Calculated properties

When N on O's site in a stack of orthorhombic Hf0.5Zr0.5O2 between W(001) electrodes with 6.0 more O per nm² (d = 1.3 Å from the electrode's outermost plane, interface 2, 1 Hf + 2 W coordination, 7.5×10¹³ cm^-2) is calculated with HSE06 hybrid DFT (remark: one site in one model), the Bader electron transfer from the defect to the electrode is -0.21 and the QTAIM atomic charge of N is -1.52 e.
We ran scalar-relativistic PBE0 on an isolated pair of neutral Al and Se atoms (lowest electronic state found, relative to the separate atoms) (remark: not checked against measurements) and found that its potential energy of interaction with the atoms 0.2 Å apart is 8423.9 eV, its potential energy of interaction with the atoms 0.25 Å apart is 5276.7 eV, its potential energy of interaction with the atoms 0.3 Å apart is 3445.0 eV, its potential energy of interaction with the atoms 0.35 Å apart is 2331.6 eV, its potential energy of interaction with the atoms 0.4 Å apart is 1640.4 eV and its potential energy of interaction with the atoms 0.45 Å apart is 1197.1 eV.
When the recoil ejection of Si(OH) from the surface of α-cristobalite SiO2(101) with 4.9 single silanols per nm² (single trajectory, recoil energy 25.19 eV, whole Si(OH) group kicked along the outward surface normal, 3 Si–O bonds to the surface, group's Si atom 1.59 Å below the topmost atom, 1.63 nm² cell, 0 K) is calculated with r2SCAN molecular dynamics, the net rise of the Si(OH) over the first 58.25 fs is 3.53 Å, the net rise of the Si(OH) over the first 71.58 fs is 4.02 Å and the net rise of the Si(OH) over the first 86.33 fs is 4.51 Å.
We ran r2SCAN meta-GGA on the Σ39 (111) twist grain boundary in diamond-cubic Si (remark: not checked against measurements) and found that its ideal fracture energy referenced to plain, relaxed crystal surfaces is 2.50 J/m2 and its work of separation of the perfect crystal along the grain boundary planes is 3.12 J/m2.